Simulation summary

r²SCAN+rVV10 predicts that CaZnIn(10-10) in P-62m, No. 189 (6.3 Å film) has a work function of 2.96 eV.